First-principles data

r2SCAN meta-GGA predicts that InSe2 [C2/m] has an ε_∞ of 9.25. PBE0 predicts that YVO4 [I41/amd] has an ε_∞ of 3.73, a minimum optical phonon frequency at q = 0 of 105 1/cm and a highest phonon frequency at Γ with the non-analytical term correction of 992 1/cm. r2SCAN meta-GGA gives the copper scandium sulfide CuSc₅S₈ [F4̄3m, No. 216] an ε_∞ of 7.31, a minimum optical phonon frequency at q = 0 of 98 1/cm, a highest phonon frequency at Γ with the non-analytical term correction of 406 1/cm and a mean wavenumber of the polar vibrational modes of 237 1/cm. r2SCAN0 predicts that rhombohedral BiAlO3 [R3c] has an ε_∞ of 4.79, a minimum optical phonon frequency at q = 0 of 63 1/cm and a highest phonon frequency at Γ with the non-analytical term correction of 783 1/cm. r2SCAN meta-GGA gives the yttrium copper antimonide Y₃Cu₃Sb₄ [I4̄3d, No. 220] an ε_∞ of 22.57, a minimum optical phonon frequency at q = 0 of 77 1/cm, a highest phonon frequency at Γ with the non-analytical term correction of 204 1/cm and a mean wavenumber of the polar vibrational modes of 113 1/cm. r2SCAN meta-GGA predicts that Ag₃PSe₄ [Pmn2₁, No. 31] has an ε_∞ of 8.19, a minimum optical phonon frequency at q = 0 of 17 1/cm, a highest phonon frequency at Γ with the non-analytical term correction of 423 1/cm and a mean wavenumber of the polar vibrational modes of 76 1/cm. r2SCANh gives PbSb2O6-type CaSb2O6 [P-31m] an ε_∞ of 3.23, a minimum optical phonon frequency at q = 0 of 145 1/cm and a highest phonon frequency at Γ with the non-analytical term correction of 726 1/cm. HSE06, on the structure from r2SCAN+U predicts that CaLaCrVO₆ [Pc, No. 7] has an ε_∞ of 5.25. r2SCAN meta-GGA predicts that Be₂PN₃ [Cmc2₁, No. 36] has an ε_∞ of 4.34, a minimum optical phonon frequency at q = 0 of 332 1/cm, a highest phonon frequency at Γ with the non-analytical term correction of 1200 1/cm, a mean wavenumber of the polar vibrational modes of 729 1/cm and an ionic contribution to the static dielectric constant of 4.33. HSE06, on the structure from r2SCAN+U gives the calcium holmium vanadium oxide CaHoV₂O₆ [P2₁, No. 4] an ε_∞ of 5.46. r2SCAN meta-GGA gives Os2Ge3 [P-4c2] an ε_∞ of 20.96, a minimum optical phonon frequency at q = 0 of -20 1/cm and a highest phonon frequency at Γ with the non-analytical term correction of 340 1/cm. B3LYP predicts that Ruddlesden-Popper barium orthoplumbate [I4/mmm, No. 139] has an ε_∞ of 4.36, a minimum optical phonon frequency at q = 0 of 64 1/cm and a highest phonon frequency at Γ with the non-analytical term correction of 596 1/cm.